Computed values

* Ir(CH2CHCHCH2)Cp adsorbed on Ir(111) precovered with 5.6 NH per nm², periodic surface cell of 1.61 square nanometres: r2SCAN+rVV10//rev-vdW-DF2 (remark: the same calculation in rev-vdW-DF2 missed its lab check on clean surfaces; the layer has a lower arrangement that the search missed; the search may have missed a lower arrangement of the layer; it binds differently on the clean surface) ΔE_ads relative to the clean surface (positive = weaker adsorption) 0.26 eV
* Ru(CH2CHCH2)2(cod) adsorbed on Ru(0001) precovered with 1.9 CH2CHCH2 per nm², 1.59 nm² cell, cod: 1,5-cyclooctadiene: optB88-vdW//rev-vdW-DF2 (remark: the same calculation in rev-vdW-DF2 missed its lab check on clean surfaces; it may split as it lands) ΔE_ads relative to the clean surface (positive = weaker adsorption) 0.09 eV